Simulation summary

crystal	experiment	functional	remark	result
tin (100) bonded to ilmenite-type magnesium titanate (0001)	-	r²SCAN+rVV10 with HSE06 band edges	-	Schottky barrier height for electrons 1.92 eV
La₃In/zinc telluride (110) Schottky junction	-	r2SCAN	-	interfacial energy -1.92 J/m²
Au(111) on ZrSi(210) (FeB structure)	-	r²SCAN+rVV10	-	interface spacing 1.89 Å
I4/mmm titanium hydride (112) on a P4̄m2 Si₃Ge (112) [diamond structure (110)] substrate	-	r²SCAN+rVV10 with HSE06 band edges	this method failed a lab check: a barrier's change between two metals on one substrate	Schottky barrier height for electrons 0.65 eV; Schottky barrier height for holes 0.18 eV
HfNi₂Ga/O-terminated diamond (110) Schottky junction	-	r²SCAN with HSE06 band edges	this method failed its lab check	Schottky barrier height for electrons 3.95 eV; Schottky barrier height for holes 1.35 eV
Pmc2₁ ScAlN₂ (100) [wurtzite (11-20)] with an I4̄2d CuBSe₂ (101) overlayer	-	r²SCAN+rVV10	-	interface separation energy 1.39 J/m²; smallest cross-interface atomic separation 1.85 Å; interface dipole Δ 1.89 eV
Pm3̄m MgAu (110) with a Fm3̄m cobalt disilicide (111) overlayer	-	r²SCAN+rVV10	-	interface separation energy 2.24 J/m²; smallest cross-interface atomic separation 2.42 Å; work function of CoSi₂ minus that of MgAu 1.05 eV
Y₅Sn₃/3C-SiC (100) Schottky junction	-	r2SCAN	-	interfacial energy 1.66 J/m²
Pnma SrCaGe (001) deposited on P6₃mc cadmium sulfide (0001)A	-	r²SCAN+rVV10 with HSE06 band edges	-	VBO (SrCaGe − CdS) 1.97 eV; CBO (SrCaGe − CdS) 0.64 eV
P4/mmm iron palladium (101) with a P6₃/mmc ruthenium (0001) overlayer	-	r²SCAN+rVV10	-	interface separation energy 4.74 J/m²; smallest cross-interface atomic separation 2.64 Å; work function of Ru minus that of FePd 0.45 eV
1T′-MoTe₂ bilayer	-	r²SCAN+rVV10	-	interfacial normal stiffness 44.1 GPa/nm; shear stiffness K_s 15.3 GPa/nm; gap between the layers' outermost nuclei 3.045 Å
Al₀.₅₆₂₅In₀.₄₃₇₅As/Ga₀.₉₃₇₅In₀.₀₆₂₅As, coherently strained to (001)-oriented GaAs	-	HSE06 + spin-orbit coupling	-	CBO (Ga0.9375In0.0625As − Al0.5625In0.4375As) -0.277 eV; VBO (Al0.5625In0.4375As − Ga0.9375In0.0625As) -0.200 eV; theoretical E_g(Al0.5625In0.4375As) 1.669 eV; theoretical E_g(Ga0.9375In0.0625As) 1.191 eV
molybdenum ditelluride monolayer/zirconium silicon telluride interface	-	r²SCAN+rVV10 with HSE06 band edges	this method failed a lab check: a barrier's change between two contacts, against spectra	Schottky barrier height for electrons 1.169 eV; Schottky barrier height for holes 0.207 eV
P3̄m1 tin diselenide (0001) deposited on R3̄m Ba₃As₂O₈ (0001)	-	r²SCAN+rVV10 with HSE06 band edges	-	VBO (SnSe₂ − Ba₃As₂O₈) -0.03 eV; CBO (SnSe₂ − Ba₃As₂O₈) -5.03 eV
R3̄c gallium oxide (011̄2) deposited on Fm3̄m zirconia (110)	the interface of ZrO2 with Ga2O3: valence band offset 0.3 eV (ZrO2's edge is the higher, single crystal, ZrO2 by ALD, XPS Kraut method), conduction band offset 1.2 eV (ZrO2's edge is the higher, single crystal, ZrO2 by ALD, XPS Kraut method)	r²SCAN+rVV10 with HSE06 band edges	-	VBO (Ga₂O₃ − ZrO₂) -0.66 eV; CBO (Ga₂O₃ − ZrO₂) -1.02 eV
chromium (110) bonded to fluorite-type thorium dioxide (111)	-	r²SCAN+rVV10 with HSE06 band edges	-	Schottky barrier height for electrons 1.74 eV